First-principles data

[DFT (PBE)] WAg (space group Pm-3m), at 8 GPa: density of electronic states g(E) within roughly 0.2 eV on either side of the Fermi level = 1.224 states/eV per atom, avg. Fermi velocity vF = 3.872 10⁵ m/s
[DFT (r2SCAN)] Sn2PtSSe5, sheet, +4.5% biaxial strain in its plane (remark: doubtful): electron affinity χ = 4.92 eV
[DFT (PBE)] AlBNP (space group P3m1, trigonal): calculated energy gap = 1.29 eV
[DFT (LDA)] AuAg (space group P-6m2): V/N = 16.4 Å³/atom
[MACE-MPA-0+D3(BJ) (machine-learned potential)] Zr3HfS8 (space group C2/c, monoclinic): bulk modulus K = 85 GPa
[PET-OMAD-S (machine-learned potential)] Fe2Ti4O (space group C2/m, monoclinic) (remark: without LO-TO splitting): top zone-centre optical mode = 620 cm⁻¹
[HSE06@PBE] NbAlCd2S6 (space group R3, rhombohedral): calculated energy gap = 2.12 eV
[PBE0] B1 PbSe: calculated energy gap = 1.35 eV [experimental value: band gap 0.27 eV (cubic, 300 K)]